Compound  Symmetry  System  Functional  Remark  Result
BaPO$_3$  Fm$\bar{3}$m  -  HSE12s  -  calculated energy gap 2.04 eV
BaSr$_2$CaO$_4$  Cmmm  -0.8% equibiaxial strain in (001)  r²SCAN  without LO-TO splitting  maximum zone-center phonon frequency (no LO-TO splitting) 441 cm^-1
Au$_3$Cu  Pm$\bar{3}$m  +2% equibiaxial strain in (110)  PBEsol  without LO-TO splitting  maximum zone-center phonon frequency (no LO-TO splitting) 170 cm^-1
Rb$_2$LiOCl  P4/mmm  -  PBEsol  -  low-frequency dielectric constant 9.1
ZrTiSi$_2$O$_8$  Immm  -  B1WC  -  calculated energy gap 2.70 eV
TaTiSi  I4/mmm  -  PBEsol  -  density of states within about 0.2 eV of the Fermi energy 0.599 states/eV per atom; arithmetic mean of the Voigt and Reuss shear moduli 90.15 GPa; E$_{Hill}$ 232.9 GPa; single-crystal elastic constant C11 250.0 GPa; single-crystal elastic constant C12 171.6 GPa; single-crystal elastic constant C13 119.3 GPa
HgBe3S2Se2  Cmm2  -  r²SCAN  -  m$_e$* 0.20 m_0
Lu$_2$O$_2$Te  P$\bar{3}$m1  -0.5% equibiaxial strain in (10$\bar{1}$0)  r²SCAN  -  E$_{strain}$ 0.611 meV atom⁻¹; average in-plane stress (σ$_{xx}$ + σ$_{yy}$)/2 (tensile > 0) -1.108 GPa